Pd5AuSn3 in P63/mcm was studied in Meep, on r²SCAN, where its wire-grid polarizer extinction ratio at 365 nm equals 20.4 dB and its transmittance of the wire-grid polariser at a wavelength of 365 nm equals 65 %.
Within strained cells' stresses (r²SCAN+rVV10), tetragonal BeTe₄Zn₃ in I4̄2m (temperature: 900, bands: hse06, carriers: holes, doping: 19) is found to have a longitudinal modulus M passed to AMSET of 93 GPa.
Lu2O2Se in P-3m1 was studied in HSE06, where its computed smallest direct gap equals 3.11 eV.
portlandite (CaH₂O₂) was studied in optB86b-vdW, where its density equals 2.31 g cm⁻³ and its formation energy ΔE_cp relative to the most competing phases equals -38 meV atom⁻¹. As measured, it has a density of 2.24 g/cm³ (293 K).